First-principles data

| Crystal | Case | Method | Remark | Core-level Ru 3d5/2 binding energy (from the Fermi level, calibrated to one measured line) [eV] | Core-level Ru 3d5/2 binding-energy shift (relative to the substrate's own line) [eV] |
|---|---|---|---|---|---|
| bare Ru(0001) | surface Ru atom (bonded to 9 Ru, and to C of the adsorbate; 0.1 Å above the adsorbate-free surface's top heavy atom) beside reacted COS (split into CO (on Ru) and S (on Ru)), coverage 0.99 per nm² | PBEsol ΔSCF on r²SCAN+rVV10 geometries | its lab check passed, but had no case like this; other products may be lower | 279.90 | -0.09 |